First-principles data

## monoclinic ZrO2 (P2_1/c), La replacing Zr (LaZr), charge +1, spin 1, about C1 symmetry, nucleus: Zr with 7 O at 2.03 to 2.45 Å, 2.06 Å from the atom with the most spin
DD-PBE0 on HSE06 geometries results
remark: a lower, rearranged state exists; the isotropic part lacks core polarization
axial ⁹¹Zr hyperfine coupling b (A∥ = a + 2b): 0.41 MHz